Within HSE06, V_O in TaN(001)/a-SiO2/TaN(001) with 4.0×10¹⁴ cm⁻² extra O (3.9 Å from the electrode's outer plane at interface 1, in the amorphous SiO2, at a site bonded to 2 Si, 8.0×10¹³ per cm²) (remark: one site in one model; in the electrode's N vacancy, the O ends in a void beside the site; not checked against measurements) is found to have a scavenging energy for moving this site's O to an interstitial site inside the electrode (negative = favourable) of 4.52 eV and a reaction energy for O scavenging from this site by an existing N vacancy in the electrode (negative = exothermic) of 4.19 eV.